Computed values

Formula; Space group; Case; Functional; Remark; Result
surface-hydroxylated m-ZrO₂(1̄11) (4.5 OH_br/nm²); -; "S atom (bonded to 2 H, and to Zr of the surface; donating an H bond to O) of intact adsorbed H2S, adsorbed at an areal density of 0.75/nm²"; r2SCAN+rVV10; at best metastable, as a reacted form is lower; "shortest bond length S-H 1.35 Å; longest bond length S-H 1.36 Å; bond length S-Zr (to the surface) 2.93 Å; hydrogen-bond length from H to its acceptor (donated to O) 1.97 Å; height above the adsorbate-free surface's top heavy atom 1.3 Å"
cubic diamond (C); -; S_C, charge +1, spin 1/2, about C3v symmetry, nucleus: C with 4 C at 1.53 to 1.56 Å, 2.45 Å from the atom with the most spin, mean of 3 alike; r2SCAN on HSE06 geometries; -; net spin on the atom (in its Voronoi cell) 0.025 electrons
amorphous Ga-Zn oxide (Ga:Zn = 5:1); -; "O atom (bonded to 2 Ga and 1 Zn; 2.86 Å from the defect) at an O vacancy holding one H (charge +1; as H on metal; the missing O was bonded to 3 Ga; nearest metals Ga at 1.9 Å, Ga at 2.0 Å, Ga at 2.1 Å, Ga at 3.0 Å and Ga at 3.5 Å)"; r2SCAN meta-GGA; "not checked against measurements; a learned potential made the glass; without the cell's charged background, about 0.2 eV higher per unit of positive charge; with the core hole its sign may differ"; "initial-state O 1s binding-energy shift (relative to its element's mean in the defect-free film) 0.29 eV; initial-state O 1s binding-energy shift (relative to the same atom without the defect) 0.39 eV"
amorphous indium zinc oxide with an atomic In:Zn ratio of 2:1; -; O atom (bonded to 4 In at 2.05 to 2.30 Å), pristine structure from quench run 3; r2SCAN with semicore states; "such values missed their lab check; a learned potential made the glass"; quadrupole coupling C_Q of ¹⁷O -3.85 MHz
free-standing defect-free h-BN monolayer with one Mn adatom, at 2% biaxial tensile strain; -; -; rev-vdW-DF2 on r2SCAN+rVV10 geometries; not checked against measurements; barrier to pass through the sheet from where it lands 5.54 eV
cubic CdTe; F4̄3m, No. 216; compressed along the [111] axis, cell otherwise free to relax; r2SCAN meta-GGA; -; true compressive stress (at 24% compressive strain) 9.25 GPa
beta-Ga2O3; C2/m; vacancy of Ga next to interstitial H, on the Ga site with 4 O neighbours at a mean 1.84 Å, net spin 2 μB at charge +2 and 1 μB at charge +1; r2SCAN meta-GGA; "the same atoms are lower as another defect; one vibration describes it poorly; from an extrapolated curve; such barriers missed their lab check, and real ones can be far lower"; "classical capture barrier from the configuration-coordinate curves (electron capture at charge +2) 0.07 eV; Marcus capture barrier (electron capture at charge +2) 0.19 eV"
amorphous Ga-Zn oxide (Ga:Zn = 2:1); -; "Ga atom (with a share of the trapped electrons; neighbours O at 1.91, 1.96 and 1.99 Å; nearest metal Zn at 2.46 Å; 1.59 Å from the defect) at an O vacancy (charge 0; the missing O was bonded to 2 Ga and 1 Zn; nearest metals Ga at 1.6 Å, Zn at 1.8 Å, Ga at 2.3 Å, Ga at 2.5 Å and Zn at 3.4 Å)"; r2SCAN meta-GGA; "such values missed their lab check; a learned potential made the glass"; "quadrupole coupling C_Q of ⁷¹Ga -20.2 MHz; field-gradient asymmetry η 0.54"
Ce-substituted anatase TiO₂ (I41/amd) ([Ce] = 4.6×10²⁰ cm⁻³, 1.56% of Ti sites); -; periodically repeated neutral dopants, lattice constants fixed at the undoped r2SCAN values, no SOC; TASK on r2SCAN geometries; not checked against measurements; dopant scattering potential for electrons (rms matrix element times cell volume, between states 0.66 Å⁻¹ apart and 0.12 eV from the band edge) 69 eV Å³
interstitial O in amorphous Ga-Zn oxide (Ga:Zn = 1:2); -; mean over sites, Fermi level at the conduction band minimum, against ½O2; HSE06 (relaxed in HSE06); "a learned potential made the glass; not checked against measurements, and a related check on crystals missed"; "formation energy (charge 0) 0.79 eV; formation energy (charge -1) -0.20 eV; formation energy (charge -2) -1.91 eV"
missing O atom with F added, near the boundary of amorphous HfO₂ on amorphous SiO₂; -; 5.5 Å from interface 1 on the amorphous SiO₂ side; HSE06 hybrid DFT; one site in one model; "net spin moment (charge state -1) 0.00 μB; length of the F atom's shortest bond, to Si (charge state -1) 1.684 Å; intrinsic atomic orbital (IAO) charge of the F atom (charge state -1) -0.59 e"
amorphous gallium zinc oxide with an atomic Ga:Zn ratio of 1:1; -; O atom (bonded to 2 Ga and 1 Zn at 1.83 to 2.18 Å), pristine structure from quench run 4; LAK on r2SCAN geometries; "such values missed their lab check; a learned potential made the glass"; quadrupole coupling C_Q of ¹⁷O -5.51 MHz
H₂SO₄-mediated In–O bond scission in the In₂O₃ model cluster In(OH)₂(H₂O)-OIn(OH)₂(H₂O) in water; -; extra explicit H2O: 3, etchant: 1 mol/L, preassociated, pathway: metal binds incoming ligand first; B3LYP-D4/C-PCM; "this method missed its lab check; the metal has fewer neighbors than in many solids, so may react far more easily than its film; the metal may hold too few waters; ωB97M-V's barriers on metals are below measured ones; forms with a further bridge, which can be much lower, were left out"; Gibbs energy rise at 25 °C (between the two points that set ωB97M-V's barrier) 57.4 kJ/mol
polar orthorhombic HfO₂ (space group 29) with cation-site Al at 12.5% and compensating O vacancies on 3.12% of the O sublattice; -; (111) film with εxx = εyy = -2% in the film plane, one Hf₂₈Al₄O₆₂ SQS supercell, homogeneous reversal via space group Pbcm, O atoms traversing the cation planes; r2SCAN+rVV10; a more distorted form of the stress-free polar phase is lower; "mean travel of the anions relative to the cations 0.829 Å; effective charge of an anion over its travel -2.03 e"
aqueous OH⁻ attack on the Sn-O bond joining Sn(OH)₃ and OSn(OH)₂CH₃ in a tin-oxo resist cluster model; -; 3 more waters included explicitly, 1 mol dm⁻³ etchant, proceeds by hydrolysis; r2SCAN-D4/SMD//B3LYP-D4; "this method missed its lab check; the change with temperature is unreliable; the metal has fewer neighbors than in many solids, so may react far more easily than its film; the metal may hold too few waters; ωB97M-V's barriers on metals are below measured ones; forms with a further bridge, which can be much lower, were left out"; log10 of the Eyring rate per bond in s⁻¹ (80 °C, 1 mol/L of etchant) 7.5
reaction Co(CO)₂(NO)(OH₂)(g) → Co(CO)(NO)(OH₂)(g) + CO(g); -; -; CCSD(T)//ωB97X-D3(BJ); "not checked against measurements; some of this molecule's thresholds have a large triples correction"; bond dissociation energy at 0 K 1.28 eV
hexagonal ZnO; P6₃mc, No. 186; WZ, isotropic in-plane tensile strain in (112̄0), out-of-plane σzz = 0; r2SCAN meta-GGA; -; "in-plane normal stress (along [0001], at the highest stress, positive in tension) 24.6 GPa; in-plane normal stress (perpendicular to [0001] in the plane, at the highest stress, positive in tension) 25.4 GPa; shortest Zn-O distance (among the unstrained crystal's neighbours, at the highest stress) 2.03 Å; longest Zn-O distance (among the unstrained crystal's neighbours, at the highest stress) 2.24 Å"
reaction Zr(cyclo[C(CH3)CHCCHCH])(CH3O)(MeCp)(CH3)* → Zr(CH3O)(MeCp)(CH3)* + cyclo[C(CH3)CHCCHCH]* on Al-terminated D023-ZrAl3(110); -; -; harmonic transition-state theory on RPBE//rev-vdW-DF2; -; "log10 of the forward rate constant in s⁻¹ (200 °C) 6.9; log10 of the forward rate constant in s⁻¹ (300 °C) 8.1; log10 of the forward rate constant in s⁻¹ (400 °C) 9.1; log10 of the backward rate constant in s⁻¹ (300 °C, per site at unit coverages) 7.2"
shorted metal-ferroelectric-metal structure of Pca2_1 ZrO₂(001) with Mo(110) as top and bottom electrodes; -; 8 cation planes thick, bcc Mo strained to fit the film, abrupt single-domain model, polarization counted from cubic fluorite, with 1/2 O removed and 1/2 F added for each outermost cation at its top interface, polarized toward the top interface, at the interface that the polarization points toward; r2SCAN+rVV10; not checked against measurements; "distance from the film's outermost cations to the electrode's first plane 2.57 Å; buckling of the electrode's first plane 0.32 Å; Bader charge of the nearer half of the electrode -1.18 e/nm²; mean Bader charge of the film's outermost F -0.82 e; mean Bader charge of the film's outermost O -1.27 e; greatest height of the film's F beyond its outermost cations 0.48 Å"
cubic BaF₂; Fm3̄m, No. 225; fluorite structure, (111)[112̄] shear, other stress components relaxed; RPBE; "the same calculation in r2SCAN missed its lab check; in r2SCAN an instability sets in before the peak"; ideal shear strength (first peak of the true stress) 4.83 GPa
β-Si₃N₄(0001) with surface densities of 6.0 nm⁻² for NH₂ and 6.0 nm⁻² for NH; -; "band of the N-H stretch of weakly hydrogen-bonded NH bonded to two Si (mixed with the antisymmetric N-H stretch of weakly hydrogen-bonded NH2 bonded to Hf and Si; one mode per cell) at the reacting site after the step N-H* + Hf(NMe2)4 → N-Hf(NMe2)3* + HNMe2, 1.5 nm² per periodic cell"; r2SCAN+rVV10; "such values missed their lab check in r2SCAN+rVV10; the product may have lower forms; rough for a hydrogen-bonded group"; anharmonic wavenumber (Morse estimate) 3358 cm-1
the aqueous cleavage of the Si-N bond of Si(NH2)2(OH)-NHSiH3 (a cluster model of silicon nitride) by H3PO4; -; 1 further explicit water, etchant at 1 mol/L, associative path; ωB97M-V/SMD//B3LYP-D4; "this method missed its lab check; the change with temperature is unreliable; probably overstates the barrier, as another protonated group would leave first; ωB97M-V's Si-N barriers are far below those from measured etch rates"; "Gibbs energy barrier at 80 °C (largest rise from the reactants or any minimum reached first) 41.6 kJ/mol; log10 of the Eyring rate per bond in s⁻¹ (80 °C, 1 mol/L of etchant) 6.7; Gibbs energy barrier at 160 °C (largest rise from the reactants or any minimum reached first) 42.8 kJ/mol; log10 of the Eyring rate per bond in s⁻¹ (160 °C, 1 mol/L of etchant) 7.8"
Ge dangling bond (backed by two Si and one Ge) with added OH near the interface of SiO2 on relaxed Si0.5Ge0.5(001); -; 1.4 Å deep in Si₀.₅Ge₀.₅, measured from interface 1; HSE06 hybrid DFT; "one site in one model; shallow levels aren't counted; a lower structure may be missing; its depth differs with its charge"; stable charge across the gap of Si0.5Ge0.5 0.00 e
O abstraction from HCOOH* forming CHOH* and O* on Ir(111) functionalized with 3.1 acac per nm²; -; 1.61 nm² cell, acac: acetylacetonate; optB88-vdW//rev-vdW-DF2; "not checked against measurements; the layer rearranges into a lower form than its reference; the layer has a lower arrangement that the search missed; the search may have missed a lower arrangement of the layer"; reaction energy (each species adsorbed separately) 1.19 eV
La₂O₃(0001) (hexagonal, hydroxylated, 10.0 OH/nm²); -; "surface O atom (bonded to 3 La, and to Mo of the adsorbate; 0.3 Å below the adsorbate-free surface's top heavy atom) beside intact adsorbed MoF6, adsorbed at an areal density of 0.83/nm²"; r2SCAN ΔSCF on r2SCAN+rVV10 geometries; "its lab check passed, but had no case like this; one of several forms of this termination; the surface is metastable, as it has a lower form; the substrate's O line converged slowly; a bond of the surface opens; a little less sure, as it converged slowly"; "core-level O 1s binding-energy shift (relative to the substrate's own line) 3.17 eV; final-state (screening) part of the O 1s shift (relative to the substrate's own line) 0.26 eV"
the gas-phase ligand exchange WOF4 + Al(C2H5)3 → WO(C2H5)F3 + Al(C2H5)2F; -; -; PBE0-D3(BJ)//ωB97X-D3(BJ); not checked against measurements; transition-state enthalpy at 298 K (relative to the separated reactants, singlet path, step 1 of 2) -32.5 kJ/mol
cubic Pt; Fm3̄m, No. 225; Zr solute substituting for Pt at the 60° dislocation with Burgers vector 1/2⟨110⟩, Burgers vector b = 1/2⟨110⟩, ξ = ⟨110⟩, glide on (111), linear defect density of 1 per 8.3 Å; DFT (PBEsol); -; "distance from Zr to its nearest atom (in the bulk) 2.75 Å; Löwdin charge of Zr (in the bulk) 0.10 e"
lanthanum and vanadium co-doped HfO₂, antipolar orthorhombic phase (Pbca), at 9.38% and 9.38% of cation sites, respectively; -; fully relaxed, single Hf₂₆La₃V₃O₆₄ SQS; DFT-LDA; "not checked against measurements; the polar phase is strongly distorted"; energy relative to the polar Pca21 phase 12.3 meV per formula unit
zinc-blende SiGe; -; Fe_Si, atomically ordered alloy, global-minimum geometry for each charge state q; r2SCAN meta-GGA; not checked against measurements; "relaxation volume (charge -2, Fermi level at the valence band top) 2.7 Å³; relaxation volume (charge -2, Fermi level at the conduction band bottom) 8.3 Å³; slope of the formation energy with tensile biaxial strain in the (001) plane (charge -2, Fermi level at the valence band top, minimum over orientations) -30 meV/%; slope of the formation energy with tensile biaxial strain in the (001) plane (charge -2, Fermi level at the valence band top, maximum over orientations) 4 meV/%; slope of the formation energy with tensile strain under uniaxial stress along [110] (charge -2, Fermi level at the valence band top, minimum over orientations) -14 meV/%; slope of the formation energy with tensile strain under uniaxial stress along [110] (charge -2, Fermi level at the valence band top, maximum over orientations) 2 meV/%"
monoclinic InGaZnO₄; P2/m, No. 10; W_In–Zn_Ga, Ga and Zn ordered in rows, charge 0, spin 1, on the In site with 6 O at a mean 2.19 Å, about Cs symmetry, nucleus: In with 6 O at 2.14 to 2.24 Å, 3.34 Å from the atom with the most spin, mean of 2 alike; HSE06 hybrid DFT; "sensitive to the k-mesh; the isotropic part lacks core polarization"; "principal ¹¹⁵In hyperfine value (smallest in size) 229 MHz; principal ¹¹⁵In hyperfine value (middle in size) 230 MHz; principal ¹¹⁵In hyperfine value (largest in size) 237 MHz"
bulk SnF4; I4/mmm; etch reaction SnF4(s) + 2 Htfac(g) → SnF2(tfac)2(g) + 2 HF(g) (tfac = trifluoroacetylacetonate); RPBE//r2SCAN+rVV10; only r2SCAN+rVV10 has a lab check's verdict; overall reaction energy per atom removed 0.30 eV
amorphous ZrO2 between TiN(001) electrodes with 5.2 more O per nm²; -; "O vacancy (1.9 Å into the amorphous ZrO2 from the electrode's outer plane; nearest its centre are Ti at 2.2 Å, O at 2.4 Å and Zr at 2.4 Å) in a stack"; PBEsol on r2SCAN geometries; "atoms' shifts narrowly missed their lab check; one small model of the interface; a lower structure may be missing"; "initial-state Ti 2p binding-energy shift caused by the defect (one atom 3.4 Å from the defect's centre, the lower in value of 2 sorts there) 0.07 eV; initial-state Ti 2p binding-energy shift caused by the defect (one atom 3.4 Å from the defect's centre, the higher in value of 2 sorts there) 0.13 eV; initial-state Ti 2p binding-energy shift caused by the defect (mean over 2 atoms 3.6 Å from the defect's centre) 0.12 eV"